DFT results

3R-MoS2 in R3m, Sb on S's site, on the 3a site with 3 Mo neighbours at a mean 2.40 Å
functional: HSE06
nearest-neighbor Sb-Mo distance (charge state -1): 2.71 Å
distance of the Sb atom from the lattice site, charge -1: 0.42 Å